First-principles data

| compound | symmetry | system | method | total magnetic moment per atom [μB/atom] |
|---|---|---|---|---|
| cubic Cr4ZnCoO8 | F-43m | - | LDA | 1.1 |
| tetragonal TaTiO4 | P-42_1m | (001) in-plane biaxial strain of -0.75% | HSE06 | 0.2 |